Calculated properties

1. PbIn₂Te₄ (space group I422, No. 97), in the BaIn₂Te₄ lattice: DFT (r2SCAN) electron effective mass m* 0.20 m0
2. KAlTe₂ (space group P4₂/m, No. 84), under biaxial strain of +3% in the (001) plane: DFT (PBEsol) electron effective mass m* 0.74 m0
3. Sc₃GaAlSb₅ (space group Imm2, No. 44): OFR2 electron effective mass m* 0.30 m0
4. Pb3O4 (space group Pbam), +1% uniaxial strain along [100]: hybrid DFT (HSE06) electron effective mass m* 0.47 m0